DFT results

| Formula | Symmetry | Case | Functional | Remark | Surface energy [J/m2] |
|---|---|---|---|---|---|
| orthorhombic GaAlO$_3$ (gallium aluminum oxide) | Pmn2$_1$ | (100) surface, 10.7 Å thick layer | PBE+D3(BJ) | doubtful: it includes the strain energy of another functional's geometry | 1.2 |
| tetragonal Zr$_2$N (zirconium nitride) | P4$_2$/mnm | (100) surface, 5.4 Å thick layer | LDA | doubtful: it includes the strain energy of another functional's geometry | 2.7 |
| rhombohedral Ru-Ir compound RuIr | R-3m | (11-20) surface, 6.7 Å thick layer | PBEsol | - | 3.4 |
| CoNiAl2 | P21 | (100) surface, 4.6 Å film | MEAM (force field) | - | 1.4 |